According to PBEsol, a (110)-oriented RuIrNiCu surface (space group Pmm2) (6.5 Å film) has a work function of 5.2 eV.
When Ti (P63/mmc) is measured, the work function is 4.14 eV (mean of literature values, contact potential). According to r2SCAN, a (001)-oriented fcc Ti surface (12.2 Å film) has a work function of 4.1 eV.